DFT results

| crystal | case | theory | remark | result |
|---|---|---|---|---|
| a-SiO2 with CH3 bonded to surface Si at 4.1 groups/nm² | C atom (in C5H2F6O2; bonded to 3 F and C; one of 2 alike) of reacted hexafluoroacetylacetone (enol) (turned into C6H5F6O2 (with CH3 from the slab, on Si)), θ = 0.69 nm⁻² | HSE06 ΔSCF on r²SCAN+rVV10 geometries | not checked against measurements; one small patch, and a learned potential made the glass; other products may be lower | core-level C 1s binding-energy shift (relative to C bonded to 3 F and C in gaseous Hhfac, a mean over 2 such atoms) -1.55 eV |
| hydroxylated h-La2O3(0001) with 10.0 OH nm⁻² | C atom (in C4H13HfN2O; bonded to 3 H and N; one of 4 alike) of the adsorbed product of the step O-Hf(NMe2)3* + H2O → O-Hf(NMe2)2(OH)* + HNMe2 (earlier: Hf(NMe2)4 binds at O-H and loses NMe2 as HNMe2), θ = 0.83 nm⁻² | PBEsol ΔSCF on r²SCAN+rVV10 geometries | not checked against measurements; one of several forms of this termination; the surface is metastable, as it has a lower form; the product may have lower forms; a little less sure, as it converged slowly | core-level C 1s binding-energy shift (relative to C bonded to 3 H and N in gaseous Hf(NMe2)4, a mean over 8 such atoms) -2.00 eV |
| bare (100) face of diamond, reconstructed 2×1 with symmetric dimers | C atom (bonded to 3 H and C; C-C 1.49 Å) of intact adsorbed acetylacetone (enol), θ = 0.99 nm⁻² | HSE06 ΔSCF on r²SCAN+rVV10 geometries | not checked against measurements; at best metastable, as a reacted form is lower | core-level C 1s binding-energy shift (relative to C bonded to 3 H and C in gaseous Hacac, 1.49 Å from its heavy neighbour) -0.87 eV |
| Rh(111) (clean surface) | C atom (in C5H7CuO2; bonded to O and 2 C; one of 2 alike) of the adsorbed product of the step Cu(acac)2 → Cu(acac)* + acac*, θ = 1.01 nm⁻² | RPBE ΔSCF on r²SCAN+rVV10 geometries | not checked against measurements; the product may have lower forms | core-level C 1s binding-energy shift (relative to C bonded to 4 H in gaseous CH4, after adding the adsorbate-free surface's work function) -0.08 eV |
| Ru(0001), with a quarter layer of O in hcp hollows (2×2) | C atom (bonded to 3 H and C; C-C 1.53 Å) of intact adsorbed ZnEt2, coverage 0.57 per nm² | PBEsol ΔSCF on r²SCAN+rVV10 geometries | not checked against measurements; at best metastable, as a reacted form is lower | core-level C 1s binding-energy shift (relative to C bonded to 3 H and C in gaseous ZnEt2, after adding the adsorbate-free surface's work function) -1.03 eV |
| W(110) with one threefold-site O atom per two top-layer W atoms (2×1 periodicity) | C atom (in C2H6N; bonded to 3 H and N; one of 2 alike) of the adsorbed product of the step SiMe3(NMe2) → SiMe3* + NMe2*, θ = 0.88 nm⁻² | RPBE ΔSCF on r²SCAN+rVV10 geometries | not checked against measurements; the product may have lower forms | core-level C 1s binding-energy shift (relative to C bonded to 3 H and N in gaseous SiMe3(NMe2), after adding the adsorbate-free surface's work function) -1.00 eV |
| bare Ir(111) | C atom (in C2H6N; bonded to 3 H and N; one of 2 alike) of the adsorbed product of the step Hf(NMe2)4 → Hf(NMe2)3* + NMe2*, coverage 0.98 per nm² | PBEsol ΔSCF on r²SCAN+rVV10 geometries | not checked against measurements; the product may have lower forms | core-level C 1s binding-energy shift (relative to C bonded to 3 H and N in gaseous Hf(NMe2)4, a mean over 8 such atoms, after adding the adsorbate-free surface's work function) -0.19 eV |
| ZrO2(-111) (monoclinic, hydroxylated, bridging OH at 4.5 nm⁻²) | C atom (bonded to 3 H and N; C-N 1.46 Å; one of 7 alike) of intact adsorbed Zr(NMe2)4, θ = 0.75 nm⁻² | r²SCAN ΔSCF on r²SCAN+rVV10 geometries | not checked against measurements; a bond of the surface opens | core-level C 1s binding-energy shift (relative to C bonded to 3 H and N in gaseous Zr(NMe2)4, a mean over 8 such atoms) -1.03 eV; initial-state part of the C 1s shift (relative to C bonded to 3 H and N in gaseous Zr(NMe2)4, a mean over 8 such atoms) 0.20 eV; final-state (screening) part of the C 1s shift (relative to C bonded to 3 H and N in gaseous Zr(NMe2)4, a mean over 8 such atoms) -1.23 eV |